First-principles data

Task: estimate the DFT-r2SCAN result for the (100) facet of ordered AgIn0.5Ga0.5Se2 (space group I-4) (9.0 Å film).
Answer: average nearest-neighbor distance 2.447 angstrom, film thickness measured between the outermost atomic centers 9.497 angstrom and minimum nearest-neighbour distance 2.277 angstrom

Q: What does PBE+D3(BJ) give for the Br_S defect in Sb2SSeTe (space group R3m) (under -1.5% of biaxial strain in the (0001) plane, 1 in 7)?
A: The energy of substitution is 0.6 eV.

Q: What does DFT-PBEsol give for the H_i⁰ defect in WGeSi (space group P4/nmm) (24-atom cell, from the pure elements)?
A: The defect formation enthalpy ΔHf is 1.1 eV.

Task: estimate the DFT-PBEsol result for the (101) facet of MnFe (space group P4/mmm) (5.9 Å film) (remark: doubtful).
Answer: E_vac − EF 5.2 eV

Q: What does DFT-PBE give for the (100) surface of Ga5AsSb4 (space group Imm2) (4.3 Å film)?
A: The ionization potential (IP) is 4.9 eV.

Q: What does DFT-PBEsol give for the (100) facet of BaSrRuO4 (space group I4mm) (7.8 Å film)?
A: The average nearest-neighbor distance is 2.141 angstrom, the film thickness measured between the outermost atomic centers is 6.339 angstrom and the minimum nearest-neighbour distance is 1.895 angstrom.

Task: estimate the DFT-HSE06 result for Al substituting for Zn (next to 1 S and 3 Se) in Zn2SSe (space group P3m1) (1 in 18) (remark: doubtful).
Answer: net μ_spin per cell 1 μ_B

Q: What does PBE+D3(BJ) give for a neutral O vacancy (3-fold site) in Cs2PbO3 (space group Cmcm) (36-atom cell, from the pure elements) (remark: doubtful: it includes the strain energy of another functional's geometry)?
A: The defect formation enthalpy ΔHf is 1.3 eV.